Calculated properties

| compound | space group | system | method | result |
|---|---|---|---|---|
| monoclinic Sc4As2PSe | P2/m | - | r²SCAN | unit-cell edge length a 6.652 Å; b 3.842 Å; unit-cell edge length c 6.665 Å; ρ 4.543 g cm⁻³; avg. NN distance rNN 2.699 Å; mean nearest-neighbour (NN) distance of phosphorus for a coordination number of 6 2.688 Å |
| trigonal TaCo2P2 | P-3m1 | P-site Cl (Cl(P)), 1 in every 12 substituted | HSE06 | density of states within about 0.4 eV of the Fermi energy 0.357 states/eV per atom |
| orthorhombic Au3Sb | Pmmn | - | HSE03 | density of states within about 0.4 eV of the Fermi energy 0.291 states/eV per atom |
| rhombohedral SrRh2Zn | R-3m | (10-10) surface plane, slab thickness = 7.6 Å | r²SCAN | work function 3.75 eV |
| tetragonal TiNbMoGa | P4mm | Ga-site Pb (Pb(Ga)), 1 in every 8 substituted | r²SCAN | unit-cell edge length a 3.291 Å; unit-cell edge length c 6.066 Å; average distance from the dopant site to its 14 nearest neighbors 3.018 Å; relative variation of the volume per atom 1.743 % |
| rhombohedral Co2Ag2Cu | R3m | (11-20) surface plane, slab thickness = 4.0 Å | r²SCAN | γ_surf 1.40 J/m^2 |
| triclinic TaVO5 | P-1 | - | r²SCAN | calculated band gap 2.00 eV |
| trigonal Zr6CoAs2 | P31m | neutral B at an interstitial site (B(i)), 27 atoms/cell | r²SCAN | max. displacement of host atoms 0.783 Å |